First-principles data

gas-phase dissociative electron attachment e⁻ + HfMe(OMe) → HfMe⁻ + OCH3
functional: ωB97M-V//ωB97X-D3(BJ)
remark: not checked against measurements
0 K thermochemical limit for the reaction: 5.13 eV

the reaction (Cp)* → cyclo[CCHCHCHCH]* + H* on Si-terminated CoSi2(111)
functional: r2SCAN+rVV10//rev-vdW-DF2
remark: not checked against measurements
ΔrE for separately adsorbed species: -0.14 eV

O-precovered Ru(0001) (0.25 ML, hcp sites, 2×2), intact adsorbed SiH2I2, coverage 0.99 per nm²
functional: r2SCAN on r2SCAN+rVV10 geometries
remark: at best metastable, as a reacted form is lower
work function (WF) of the surface with the adsorbed species: 5.81 eV

a-In–Ga–Zn–O with cation ratio In:Ga:Zn = 3:1:1, In atom (neighbours O at 2.04, 2.07, 2.12 and 2.14 Å; nearest metal In at 3.26 Å; 2.08 Å from the defect) with the most spin in its sphere at an O vacancy (charge +1; the missing O was bonded to 3 In; nearest metals In at 2.1 Å, In at 2.1 Å, In at 2.1 Å, Ga at 3.5 Å and In at 3.8 Å)
functional: r²SCAN
remark: not checked against measurements; a learned potential made the glass; this method's Ga and In couplings were 30 to 70% too small in two measured radicals; the isotropic part lacks core polarization; this form is never the stable one in HSE06
isotropic part of the ¹¹⁵In hyperfine tensor: 1172 MHz
A_min(¹¹⁵In) (hyperfine principal value of smallest magnitude): 1126 MHz
principal ¹¹⁵In hyperfine coupling constant of intermediate magnitude: 1134 MHz
¹¹⁵In hyperfine coupling tensor principal component (largest in magnitude): 1255 MHz

dimerized Si0.5Ge0.5(100)-2×1 with one H adsorbed at each end of every dimer, reaction Si-H* + SiH(NMe2)3 → Si-SiH(NMe2)2* + HNMe2 (ligand exchange on a hydrogen-ended surface), 1.22 nm² cell
functional: r2SCAN+rVV10
remark: one random arrangement of the alloy
Si-Si bond length of the newly formed bond in the product: 2.35 Å

wurtzite ZnO (space group P63mc), Cu on Zn's site next to F on O's site, in its lowest form at each charge
functional: DD-r2SCAN
remark: not checked against measurements
ΔV_rel (q = +1, EF = EV): 5.3 Å^3
Ω_rel for q = +1 with EF at the conduction-band minimum: 7.7 Å^3
dE_f/dε_∥ ((001) biaxial strain, tension positive, charge state +1, EF = E_VBM): -105 meV/%
strain derivative of the defect formation energy for uniaxial stress along [100] (tensile strain positive), charge state +1, EF at the VBM, minimum over defect orientations: -41 meV/%
formation energy change per unit tensile strain under [100] uniaxial stress, highest value over orientations, q = +1, EF at the valence band maximum: -23 meV/%

Ru(0001) (bare) versus SiOCH, represented by methylated amorphous SiO2 with 2.8 Si–CH3 and 1.4 OH per nm², initial uptake of (2,4-dimethylpentadienyl)(ethylcyclopentadienyl)ruthenium after the inhibitor trimethoxy(propyl)silane (100 Pa; a layer with a one-molecule gap in each cell wherever it stays), precursor at 10 Pa
functional: transition-state theory on rev-vdW-DF2//r2SCAN+rVV10 (no better than guessing on published processes)
remark: this method missed its lab check on sticking probabilities; first steps on ideal surfaces, not a film's selectivity; one patch of a glass that a learned potential made; the slab may have a lower form; this approach missed its lab check on selectivity; uptake on SiOCH may be too low
log10(R_Ru(0001)/R_SiOCH) for uptake at 250 °C: 10.9
log10(R_Ru(0001)/R_SiOCH) for uptake at 350 °C: 9.7

CH4-adsorbed hydroxylated m-ZrO2 (-111) surface, 4.5 bridging OH groups/nm², coverage 0.75 per nm², intact
functional: RPBE-D3//r2SCAN+rVV10
remark: not checked against measurements
Ead (negative values indicate attraction to the surface): -0.24 eV

gaseous MgHEt, name: ethylhydridomagnesium
functional: B2GP-PLYP-D3(BJ)//ωB97X-D3(BJ)
remark: not checked against measurements; the ion is at best metastable
adiabatic electron affinity (AEA): 0.07 eV
vertical detachment energy of the anion: 0.50 eV

cubic ruthenium aluminide (RuAl) (space group Pm-3m, cubic), freestanding [110]-oriented nanowire, 1.2 nm in diameter,, 36 atoms per repeat, as Al18Ru18, 300 K, current along the wire, by projection on atomic spheres
functional: r²SCAN
remark: magnetic here, unlike the bulk, perhaps spuriously; functionals differ widely on its moments
fraction of the ballistic conductance carried by undercoordinated atoms: 76.0 %

Si-O bond breaking by H2O, with assistance from HF, in the water-solvated Si(OSiH3)2F-OSiH3 cluster model of SiO2, 3 further explicit waters, etchant at 1 mol/L, associative path
functional: ωB97M-V/SMD//B3LYP-D4
remark: this method missed its lab check
ΔG‡ component at 25 °C from the electronic energy in vacuum: 19.6 kJ mol⁻¹
solvation contribution to the Gibbs free energy of activation (implicit solvent, 25 °C): -17.1 kJ mol⁻¹
zero-point energy contribution to the Gibbs free energy of activation at 25 °C: 2.1 kJ mol⁻¹
finite-temperature enthalpy correction to the Gibbs free energy barrier (without ZPVE) at 25 °C: -4.9 kJ mol⁻¹
−TΔS‡ at 25 °C: 70.1 kJ mol⁻¹

the reaction Cu(C2H5)* → Cu* + C2H5* on Al-terminated θ-CuAl2(001)
functional: harmonic transition-state theory on RPBE//rev-vdW-DF2
log10(kf/s⁻¹) at 200 °C: 7.6
log10(kf/s⁻¹) at 300 °C: 8.4
log10(kf/s⁻¹) at 400 °C: 8.9

Cl adatom on Ni/Si-terminated NiSi(111)
functional: detailed balance with unit sticking on rev-vdW-DF2
remark: this method missed its lab check on binding energies
log10 of the thermal desorption rate constant k_des in s⁻¹ at 200 °C: -26.2
log10 of the thermal desorption rate constant k_des in s⁻¹ at 300 °C: -19.2
log10 of the thermal desorption rate constant k_des in s⁻¹ at 400 °C: -14.3

clean monoclinic HfO2(-111) slab, surface Hf atom (bonded to 6 O and H; 0.8 Å below the adsorbate-free surface's top heavy atom; one of 2 alike) beside reacted trisilylamine (split into SiH3 (on O) and H6NSi2 (on Hf)), coverage 0.76 per nm²
functional: r2SCAN+rVV10
remark: other products may be lower
min. Hf-O bond distance: 1.96 Å
largest bond length d(Hf–O): 2.32 Å
Hf–H bond length: 2.23 Å

β-brass (CuZn) (space group Pm-3m)
functional: GGA-PBEsol
remark: not checked against measurements
SF, summed over both spins: 43.3 Å⁻²
average Fermi velocity: 13.6 ×10⁵ m/s
electronic density of states at the Fermi energy, N(EF): 0.244 states/(eV atom)

non-crystalline SiO2 with 4.1 surface OH groups per square nanometer, reaction O-[C3H9Si]* + InCp → O-In* + [C3H9Si]C5H5 (InCp = (cyclopentadienyl)indium) at a full inhibitor layer of (dimethylamino)trimethylsilane (bound by SiMe3(NMe2) + H* → SiC3H9* + C2H7N; 2.8 per nm²), 1.45 nm² cell, gas at 10 Pa
functional: transition-state theory on ωB97M-V//r2SCAN+rVV10
remark: not checked against measurements; one patch of a glass that a learned potential made; the slab has a lower form; with estimated vibrations
log10 of the first-order rate constant for reaction of the adsorbed species, in s⁻¹, at 250 °C: -10.6

a-InGaZnO4 cooled at a rate of 3 × 10¹² K/s, O atom (neighbours Ga at 1.85 Å (which has 3 O), Ga at 1.90 Å (5 O), Zn at 1.98 Å (5 O); 3.13 Å from the defect) at an O vacancy (charge +1; the missing O was bonded to 1 In, 1 Ga and 2 Zn; nearest metals Ga at 1.8 Å, Zn at 2.1 Å, Zn at 2.5 Å, In at 2.6 Å and Ga at 3.5 Å)
functional: LAK on r2SCAN geometries
remark: a learned potential made the glass; it may ionize in a larger cell; this form is never the stable one in HSE06
s-projected atomic spin population (PAW sphere): 0.006 electrons
α minus β p-electron population in the atom's PAW sphere: 0.052 electrons

polar orthorhombic (Pca21) Hf0.5Zr0.5O2 with Lu on 3.12% of the cation sites and Ta on 3.12% of the cation sites, stress-free, one quasi-random Hf15Zr15LuTaO64 cell
functional: LDA
remark: not checked against measurements
mean electronic dielectric constant: 5.34

non-crystalline Si3N4 with 4.3 surface NH2 and 4.3 surface NH per square nanometer, reaction [C11H19O2]* + Mo(CO)6 → [C11H19O2]Mo(CO)5* + CO at a full inhibitor layer of 2,2,6,6-tetramethyl-3,5-heptanedione (enol) (bound by Hthd + NH2* → C11H19O2* + NH3; 1.7 per nm²), 1.16 nm² cell, gas at 10 Pa
functional: transition-state theory on optB88-vdW//r2SCAN+rVV10
remark: not checked against measurements; its edge-sharing tetrahedra may be unusually reactive; one patch of a glass that a learned potential made; the slab has a lower form; with estimated vibrations
log10 of the net rate per site in s⁻¹ at 150 °C, for this reaction in the absence of competing ones: -17.9
log10 of the net rate per site in s⁻¹ at 250 °C, for this reaction in the absence of competing ones: -14.6
log10 of the net rate per site in s⁻¹ at 350 °C, for this reaction in the absence of competing ones: -12.3

cubic diamond (carbon), substitutional Zn atom (ZnC), in its lowest form at each charge
functional: r²SCAN
(−/2−) level relative to the valence band maximum: 2.60 eV
pressure coefficient of ε(-1/-2) − EV: 2 meV/GPa
shift per unit pressure of the (-1/-2) trap depth measured from the conduction band edge, EC − ET: 3 meV/GPa

gas-phase dissociative ionization e⁻ + SH(NEt2) → S(NEt2) + H⁺ + 2 e⁻
functional: ωB97M-V//ωB97X-D3(BJ)
remark: not checked against measurements
0 K thermochemical limit for the reaction: 16.35 eV

amorphous In-Zn oxide (In:Zn = 1:2), O atom (bonded to 2 In and 2 Zn at 1.94 to 2.34 Å), defect-free, quenched sample 2
functional: LAK on r2SCAN geometries
remark: such values missed their lab check; a learned potential made the glass; the sign means little, as η is near 1
nuclear quadrupole coupling constant C_Q of ¹⁷O: -1.87 MHz

alpha-Al2O3 (space group R-3c), C on Al's site next to N on O's site, charge -1, spin 1/2, about C1 symmetry, nucleus: O with 1 C at 1.44 Å and 3 Al at 1.94 to 2.13 Å, 1.44 Å from the atom with the most spin
functional: DD-PBE0 on HSE06 geometries
remark: this charge is never the stable one
isotropic part of the ¹⁷O hyperfine tensor: -18.4 MHz
¹⁷O anisotropic hfi parameter (A∥ − a)/2: -10.9 MHz
e²qQ/h for ¹⁷O: -8.76 MHz
Voronoi spin population of the atom: 0.053 electrons

atomic O adsorbed on Cu(100), with half a layer of Cl in fourfold hollows (c(2×2)), coverage 0.99 per nm²
functional: r2SCAN+rVV10
slab deformation energy: 0.60 eV
interaction energy between the deformed adsorbate and the deformed surface: -4.50 eV
adsorption energy contribution from nonlocal vdW correlation: -0.14 eV
ZPE change on adsorption: 0.08 eV
highest harmonic wavenumber of the adsorbate: 526 1/cm